- ordered Hf$_{0.5}$Zr$_{0.5}$O$_2$ in Cmmm, barium at the hafnium position: r2SCAN meta-GGA (remark: this charge state isn't settled) QTAIM charge of the Ba atom with the defect in the +2 charge state 1.56 e, QTAIM charge of the Ba atom with the defect in the +1 charge state 1.56 e, QTAIM charge of the Ba atom with the defect in the -2 charge state 1.54 e
- ordered In$_{0.25}$Al$_{0.75}$P in P$\bar{4}$3m, barium at the aluminum position, ordered alloy: r2SCAN meta-GGA QTAIM charge of the Ba atom with the defect in the +2 charge state 1.39 e, QTAIM charge of the Ba atom with the defect in the -1 charge state 1.31 e
- Al$_7$BN$_8$ in Cm, barium at the boron position, ordered alloy: r2SCAN meta-GGA (remark: this charge state isn't settled) QTAIM charge of the Ba atom with the defect in the +2 charge state 1.41 e, QTAIM charge of the Ba atom with the defect in the -1 charge state 1.30 e